DFT results

formula; system; method; remark; result
corundum (Al2O3); Bi on Al's site, charge -2, atom: Bi with 6 O at 2.15 to 2.77 Å, part of the defect; PBEsol ΔSCF on r²SCAN geometries; "such values missed their lab check, which had only other elements; the frozen core may make Bi's shifts too large"; Bi 4f binding energy minus that of bismuth substituting for aluminum in charge state +2 -5.14 eV
Si-I; bismuth–silicon complex (Bi_{Si}–Siᵢ), charge -1, atom: Bi with 7 Si at 2.52 to 3.24 Å, part of the defect; HSE06 ΔSCF on r²SCAN geometries; "such values missed their lab check, which had only other elements; one k-point can split like atoms by about 0.3 eV; the frozen core may make Bi's shifts too large"; Bi 4f binding energy minus that of bismuth substituting for silicon in charge state +1 -1.90 eV